formula  symmetry  system  theory  remark  result
K2ScTlI6  R3  tellurium substitutional on iodine (site 2 of 2), 1 in every 24 substituted  HSE  -  substitution energy 1.98 eV
KAuTe  P63/mmc  lead substitutional on gold, 12.5% Pb-doped  HSE  -  calculated gap between filled and empty levels 0.000 eV
RbKAgP  Amm2  strontium substitutional on rubidium, 1 in every 8 substituted  r²SCAN  -  lattice constant a 5.985 Å; lattice constant b 10.05 Å; lattice constant c 7.811 Å; mean distance from the doped site to its 15 nearest neighbours 3.719 Å; change in volume per atom -1.528 %
InAl4As3Sb2  Cm  -  GGA-PBEsol  -  calculated smallest direct gap 0.947 eV
CsTlCu2Cl4(010) surface  I222  4.0 Å thick film  HSE  -  ionization energy 6.71 eV
Cu3Au-type VPt3  -  tungsten substitutional on platinum, 1 in every 24 substituted  GGA-PBEsol  -  density of states within about 0.4 eV of the Fermi level 1.042 states/eV per atom; spin polarisation near the Fermi level 53.06 %; largest spin moment on one atom 1.417 μB
CaAg2TeSe4  Imma  -  r²SCAN  -  formation energy -0.57 eV/atom
VW(110) surface  P4/nmm  8.7 Å thick film  rev-vdW-DF2  -  work function 5.04 eV
chalcopyrite copper gallium diselenide  -  thallium substitutional on gallium, 25% Tl-doped  PBEsol+U  -  calculated gap between filled and empty levels 0.061 eV
HgZn2S2Te(100) surface  Imm2  8.0 Å thick film  GGA-PBEsol  -  ionization energy 5.49 eV
MgCd2ZnTe3S  Cm  -  HSE  -  energy of mixing from MgCd2ZnTe4 and MgCd2ZnS4 in the P-42m structure 31.43 meV/atom
davemaoite (calcium metasilicate)  Pm-3m  -  DD-RSH-CAM  -  calculated widest gap near the Fermi level 7.582 eV; calculated gap between filled and empty levels 7.582 eV
RbK4CuSb2  R-3m  -  DD-RSH-CAM  -  calculated widest gap near the Fermi level 1.792 eV; calculated gap between filled and empty levels 1.792 eV
Li2MgSi  F-43m  neutral Mg vacancy, 64-atom cell  GGA-PBEsol  doubtful: the moment doesn't fit the electron count, so bands are partly filled on this k-mesh  net spin moment of the cell 1.747 μB; largest spin moment on one atom 0.071 μB
K2CuO2(100) surface  I4/mmm  7.7 Å thick film  HSE  -  largest spin moment on one atom 0.535 μB
In8As3Sb5  Cm  sulfur substitutional on arsenic (site 2 of 3), 1 in every 9 substituted  r²SCAN  doubtful  substitution energy -0.16 eV